Simulation summary

- aqueous conversion of [VO(C2O4)(OH)(H2O)2] (distorted octahedral, singlet, ligand bound by 2 carboxyl O) to [VO2(C2HO4)(H2O)2] (octahedral, singlet, ligand bound by 2 carboxyl O, protonated at carboxyl O), balanced by liquid water; ligand, in any protonation state: oxalate: PBE0-D3(BJ)/SMD//B3LYP-D4 with no outer waters (remark: not checked against measurements) ΔG° at 25 °C 15.5 kJ/mol
- the aqueous conversion of [W(OH)3(H2O)3]⁺ (distorted octahedral, triplet) to [W(OH)3(H2O)2]⁺ (trigonal bipyramidal, triplet), balanced by liquid water: r²SCAN-D4/SMD//B3LYP-D4 with no outer waters (remark: not checked against measurements) ΔG° at 25 °C 6.6 kJ/mol
- aqueous conversion of [Cu(C3H2O4)(H2O)2]⁻ (T-shaped, singlet, ligand bound by 1 carboxyl O) to [Cu(C3H2O4)(H2O)]⁻ (T-shaped, singlet, ligand bound by 2 carboxyl O), balanced by liquid water; ligand, in any protonation state: malonate: r²SCAN-D4/SMD//B3LYP-D4 with no outer waters (remark: not checked against measurements) ΔG° at 25 °C -9.0 kJ/mol
- the aqueous conversion of [Hf(C3H2O4)(OH)4]²⁻ (octahedral, singlet, ligand bound by 2 carboxyl O) to [Hf(C3H2O4)(OH)4(H2O)]²⁻ (octahedral, singlet, ligand bound by 1 carboxyl O), balanced by liquid water; ligand, in any protonation state: malonate: ωB97M-V/SMD//B3LYP-D4 with no outer waters (remark: not checked against measurements) ΔG° at 25 °C 35.2 kJ/mol
- aqueous conversion of [Hf(C2H5NO2)(OH)2(H2O)3]²⁺ (distorted pentagonal bipyramidal, singlet, ligand bound by 2 carboxyl O, protonated at amine N) to [Hf(C2H5NO2)(OH)2(H2O)3]²⁺ (octahedral, singlet, ligand bound by 1 carboxyl O, protonated at amine N), ligand, in any protonation state: glycinate: LC-ωPBE-D3(BJ)/SMD//B3LYP-D4 with no outer waters (remark: not checked against measurements) ΔG° at 25 °C -6.5 kJ/mol
- aqueous conversion of [Ru(H2P2O7)(H2O)5]⁺ (octahedral, doublet, ligand bound by 1 phosphoryl O, protonated at phosphoryl O ×2) to [Ru(H2P2O7)(H2O)4]⁺ (octahedral, doublet, ligand bound by 2 phosphoryl O, protonated at phosphoryl O ×2), balanced by liquid water; ligand, in any protonation state: pyrophosphate: PBE0-D3(BJ)/SMD//B3LYP-D4 with no outer waters (remark: not checked against measurements) ΔG° at 25 °C -12.4 kJ/mol
- aqueous conversion of [Sn(H2O)5]²⁺ (roughly square pyramidal, singlet) to [Sn(H2O)4]²⁺ (seesaw, singlet), equation balanced using liquid H2O: ωB97M-V/SMD//B3LYP-D4 with no outer waters (remark: not checked against measurements) ΔG° at 25 °C 3.4 kJ/mol
- aqueous conversion of [W(OH)3(H2O)3]⁺ (distorted octahedral, triplet) to [WO(OH)(H2O)4]⁺ (octahedral, singlet), equation balanced using liquid H2O: LC-ωPBE-D3(BJ)/SMD//B3LYP-D4 with no outer waters (remark: not checked against measurements) ΔG° at 25 °C 46.4 kJ/mol